Simulation summary

formula; system; method; remark; result
an extra Cl atom in amorphous W64B20N16; in one cell, at the most stable site, with nearby atoms W 2.40, W 2.47, W 2.48, N 2.72, W 2.77 Å away, without zero-point energy; r²SCAN; "not checked against measurements; a most stable site has a host atom moved to another place, and a lower one may have been missed; a learned potential made the glass"; incorporation energy per atom at the most stable site (Cl2 gas reference) 0.58 eV
an extra He atom in amorphous Ta36Si14N50; mean over cells, without zero-point energy; RPBE on rescaled r²SCAN geometries; "not checked against measurements; a cell of the glass isn't fully settled; the glass itself settled at a site, which makes this unsure; a most stable site has a host atom moved to another place, and a lower one may have been missed; a learned potential made the glass"; lowest solution energy per atom vs. He gas 0.85 eV